mTASK gives tetragonal Ir2TiScLa (space group I-4m2) a density of states N(E) averaged over approximately E_F ± 0.4 eV of 0.794 states/eV per atom.
r²SCAN predicts that a substitutional germanium impurity at the aluminum site (Ge_{Al}) (site 2 of 7) in monoclinic Al4W (space group Cm) (1 in 24) has a density of states N(E) averaged over approximately E_F ± 0.4 eV of 0.256 states/eV per atom.
GGA-PBEsol gives the neutral hydrogen interstitial (H_{i}) in monoclinic Rb3As2 (space group C2/c) (30-atom cell) a density of states N(E) averaged over approximately E_F ± 0.4 eV of 0.721 states/eV per atom.
GGA-PBEsol predicts that neutral antisite gold on the platinum sublattice (Au_{Pt}) in tetragonal Au4Pt (space group I4/m) (30-atom cell) has a density of states N(E) averaged over approximately E_F ± 0.4 eV of 0.338 states/eV per atom.
GGA-PBEsol gives a neutral palladium monovacancy (V_{Pd}) (next to 2 Ge and 9 Pd) in orthorhombic Pd4Ge (space group Cmmm) (30-atom cell) a density of states N(E) averaged over approximately E_F ± 0.4 eV of 0.493 states/eV per atom.
GGA-PBEsol predicts that hexagonal AlCu3Nb2 (space group P63/mmc) has a density of states N(E) averaged over approximately E_F ± 0.4 eV of 1.107 states/eV per atom, a near-E_F spin polarization of -11.66 % and a highest spin moment of any atom of 0.278 μB.
r²SCAN gives monoclinic Al3CoPt (space group P21/m) a density of states N(E) averaged over approximately E_F ± 0.4 eV of 0.496 states/eV per atom.
HSE06 predicts that Al substituting for In (site 2 of 4) in Ba2In5Ga3 (space group C222) (1 in 15) has a density of states N(E) averaged over approximately E_F ± 0.4 eV of 0.236 states/eV per atom.
OFR2 predicts that a substitutional tellurium impurity at the arsenic site (Te_{As}) in NiAs-type AlAs (space group P63/mmc) (1 in 18) (remark: doubtful) has a density of states N(E) averaged over approximately E_F ± 0.4 eV of 0.151 states/eV per atom.
GGA-PBEsol predicts that monoclinic Ce4N2Se3 (space group C2/c) has a density of states N(E) averaged over approximately E_F ± 0.4 eV of 2.917 states/eV per atom, a near-E_F spin polarization of 65.86 % and a highest spin moment of any atom of 0.665 μB.
HSE06 gives a neutral H interstitial in CaNbSi2O7 (space group C2) (33-atom cell) a density of states N(E) averaged over approximately E_F ± 0.4 eV of 0.260 states/eV per atom.
MS0 gives hexagonal In2PtHf6 (space group P-62m) a density of states N(E) averaged over approximately E_F ± 0.4 eV of 0.934 states/eV per atom.
HSE06+D3(BJ) predicts that a neutral sulfur monovacancy (V_{S}) (site 3 of 8) in trigonal Nb2ZrSnS8 (space group P3m1) (48-atom cell) has a density of states N(E) averaged over approximately E_F ± 0.4 eV of 0.347 states/eV per atom.
GGA-PBEsol gives a substitutional phosphorus impurity at the carbon site (P_{C}) (site 1 of 3) in orthorhombic Si4C3Ge (space group Pmn21) (1 in 12) a density of states N(E) averaged over approximately E_F ± 0.4 eV of 0.177 states/eV per atom.
LDA predicts that rock-salt HfC (space group Fm-3m) has a density of states N(E) averaged over approximately E_F ± 0.4 eV of 0.145 states/eV per atom.
r²SCAN gives a substitutional zinc impurity at the platinum site (Zn_{Pt}) in monoclinic PtRu (space group C2/m) (1 in 18) a density of states N(E) averaged over approximately E_F ± 0.4 eV of 0.935 states/eV per atom.
rev-vdW-DF2 gives rhombohedral Ti4Hf3N7 (space group R3m) a density of states N(E) averaged over approximately E_F ± 0.4 eV of 0.390 states/eV per atom.
HSE12s predicts that a neutral Au vacancy in Ba2AuSb (space group P4/mmm) (32-atom cell) has a density of states N(E) averaged over approximately E_F ± 0.4 eV of 0.290 states/eV per atom.
r²SCAN gives CoPtAl2 (space group P21) a density of states N(E) averaged over approximately E_F ± 0.4 eV of 0.291 states/eV per atom, a near-E_F spin polarization of -23.07 %, a G_H of 98.13 GPa, a Hill-averaged Young's modulus of 248.3 GPa, a highest spin moment of any atom of 1.219 μB and an excess enthalpy over a mechanical mixture of P213 PtAl and P213 CoAl of -29.45 meV atom⁻¹.
HISS gives a neutral Au-on-Mg antisite (11-fold site) in Mg4Au2Zn (space group R-3m) (28-atom cell) a density of states N(E) averaged over approximately E_F ± 0.4 eV of 0.263 states/eV per atom.
GGA-PBEsol predicts that a neutral Pd vacancy (next to 4 Pd and 8 Pt) in Pt2Pd3 (space group I4/mmm) (25-atom cell) has a density of states N(E) averaged over approximately E_F ± 0.4 eV of 1.540 states/eV per atom.
r²SCAN predicts that a substitutional scandium impurity at the zirconium site (Sc_{Zr}) in tetragonal ZrS (space group P4/nmm) (1 in 16) has a density of states N(E) averaged over approximately E_F ± 0.4 eV of 0.567 states/eV per atom.
GGA-PBEsol predicts that a neutral selenium monovacancy (V_{Se}) (site 1 of 2) in a sheet of Zr3Se4Te2 (27-atom cell) has a density of states N(E) averaged over approximately E_F ± 0.4 eV of 0.424 states/eV per atom.
TM gives neutral antisite selenium on the tin sublattice (Se_{Sn}) in hexagonal SnSc4C2Se (space group P-6m2) (32-atom cell) a density of states N(E) averaged over approximately E_F ± 0.4 eV of 0.217 states/eV per atom.